Calculated properties

1. GeLaMg (P4/nmm, tetragonal), (101) facet, top layer La, then Mg: r2SCAN work function Φ 2.53 eV
2. Hg2CdSe2S (Cmc21), (001) surface, ending in half a plane of Cd over 2 Hg: r2SCAN+rVV10 work function Φ 4.16 eV
3. AgGeSc (P-62m, hexagonal), (11-21) facet, top layer AgGe, then Sc: r2SCAN work function Φ 4.10 eV
4. Pd2Si2Tm (I4/mmm, tetragonal), (101) facet, top layer Tm, then Pd: r2SCAN work function Φ 2.73 eV
5. OSc4 (Cmce, orthorhombic), (010) facet, top layer Sc, then Sc and O: r2SCAN work function Φ 3.49 eV
6. N2OTi6 (P-31m, trigonal), (2-1-11) facet, top layer 3 Ti, then ON2: r2SCAN work function Φ 3.99 eV
7. S8Ti5 (C2/m, monoclinic), (001) facet, top layer 2 S, then 3 Ti: r2SCAN work function Φ 4.69 eV
8. IrIn3 (P42/mnm), (111) surface, ending in 2 In over Ir: r2SCAN work function Φ 4.31 eV